DFT results

According to PET-OMat-S (machine-learned potential), a neutral lithium interstitial defect in TaMo2Si2C5 (#156) (40-atom cell, from the pure elements) has a formation energy E_f of -0.13 eV. At the r²SCAN+D3(BJ) level, a neutral silver monovacancy (site 1 of 3) in AgCu2 (#8) (36-atom cell, Cu-rich) shows a formation energy E_f of 1.29 eV.